We ran SevenNet-l3i5 (machine-learned potential) on TiAl2BaO6 (P4/mmm) and found that its second-order elastic constant C11 is 262.0 GPa, its second-order elastic constant C12 is 177.3 GPa, its second-order elastic constant C13 is 102.6 GPa, its second-order elastic constant C33 is 349.4 GPa and its second-order elastic constant C44 is -137.3 GPa.